Computed values

We ran r²SCAN on a free-standing (100) nanofilm (thickness 1.24 nm) of CoSi2 (cobalt disilicide) (Fm-3m) (9-atomic-layer slab, Si termination on both surfaces, ordered F overlayer adsorbed on the upper one at a coverage of 7.1 atoms/nm², 300 K, current ∥ [011], atomic-sphere projection) and found that its fraction of the ballistic conductance carried by layer 6 from the top (Co) is 15.5 %, its fraction of the ballistic conductance carried by layer 7 from the top (Si) is 4.0 %, its fraction of the ballistic conductance carried by layer 8 from the top (Co) is 21.0 % and its fraction of the ballistic conductance carried by layer 9 from the top (Si) is 10.6 %.
When a free-standing (100) nanofilm (thickness 2.41 nm) of CoSi (cobalt monosilicide) (P2_13) (44-atomic-layer slab, Co/Si termination on both sides, each cleaved 0.87 Å above the next Co/Si layer, in-plane current along the more conductive <100> direction at 300 K, from atomic-sphere projections) is calculated with r²SCAN (remark: magnetic here, unlike the bulk, perhaps spuriously; functionals differ widely on its moments), the fraction of the ballistic conductance carried by layer 25 from the top (Co) is 1.7 %, the fraction of the ballistic conductance carried by layer 26 from the top (Si) is 0.1 %, the fraction of the ballistic conductance carried by layer 27 from the top (Si) is 0.1 %, the fraction of the ballistic conductance carried by layer 28 from the top (Co) is 2.3 %, the fraction of the ballistic conductance carried by layer 29 from the top (Co) is 2.3 % and the fraction of the ballistic conductance carried by layer 30 from the top (Si) is 0.1 %.
When a free-standing (0001) nanofilm (thickness 1.11 nm) of MoP (molybdenum phosphide) (P-6m2) (7-atomic-layer slab, Mo termination on both surfaces, ordered H overlayer adsorbed on the upper one at a coverage of 5.5 atoms/nm², 300 K, current ∥ [11-20], atomic-sphere projection) is calculated with r²SCAN, the relative contribution of adsorbed hydrogen to the ballistic conductance is 0.2 %, the fraction of the ballistic conductance carried by layer 1 from the top (Mo) is 30.5 %, the fraction of the ballistic conductance carried by layer 2 from the top (P) is 1.6 %, the fraction of the ballistic conductance carried by layer 3 from the top (Mo) is 20.0 %, the fraction of the ballistic conductance carried by layer 4 from the top (P) is 1.5 % and the fraction of the ballistic conductance carried by layer 5 from the top (Mo) is 21.7 %.
We ran r²SCAN on a free-standing (110) nanofilm (thickness 1.21 nm) of NiAl (nickel monoaluminide) (Pm-3m) (thickness: 6 atomic layers, top-side adsorbate: ordered N at 8.6 atoms/nm², temperature: 300 K, transport direction: [001], partitioning: atomic-sphere projection) (remark: the adsorbed layer is unstable against desorbing as molecules) and found that its fraction of the ballistic conductance carried by layer 6 from the top (Al/Ni) is 17.4 %.
When a free-standing (110) nanofilm (thickness 0.73 nm) of Co (cobalt) (Fm-3m) (6 atomic layers thick, [1-10] transport at 300 K, states projected onto atom-centered spheres) is calculated with GGA-PBEsol, the fraction of the ballistic conductance carried by layer 1 from the top is 16.9 %, the fraction of the ballistic conductance carried by layer 2 from the top is 16.2 % and the fraction of the ballistic conductance carried by layer 3 from the top is 16.9 %.
When a free-standing 1.2 nm diameter [110] nanowire of RuAl (Pm-3m) (36 atoms per repeat, as Al18Ru18, 300 K, current along the wire, by projection on atomic spheres) is calculated with r²SCAN (remark: magnetic here, unlike the bulk, perhaps spuriously; functionals differ widely on its moments), the relative contribution of under-coordinated atoms to the ballistic conductance is 76.0 %.